compound; system; theory; V‡ per cation site [Å3]; (c/a)_TS; computed bandgap energy (at the transition state) [eV]
(Li, Hf)-codoped w-AlN with Li on 4.17% and Hf on 8.33% of cation sites; cell relaxed to zero stress, single Al42Hf4Li2N48 SQS, all units switched together via the layered hexagonal phase; r²SCAN+rVV10; 20.38; 1.295; 2.70